compound; symmetry; case; theory; result
L21 Zn₂AgAu; -; (001) in-plane biaxial strain of +2.4%, no out-of-plane cell relaxation; PBE; "electronic density of states near the Fermi level (within about 0.2 eV) 0.243 states/eV per atom; mean Fermi speed 14.12 10⁵ m/s; total energy per atom referenced to zero strain 12.56 meV atom⁻¹; ⟨σ_∥⟩ (tension positive) 4.708 GPa"
FeCo₃; Pm3̄m; in the Pt₃Fe lattice; PBE; magnetic moment 2.04 μB per atom
AlB₃As₄; Imm2; -; HSE06@PBE; calculated E_g 0.89 eV
ordered Ga₀.₅In₁.₅O₃; R3; -; PET-MAD-S 1.6 (machine-learned potential); average volume per atom 11.9 Å3/atom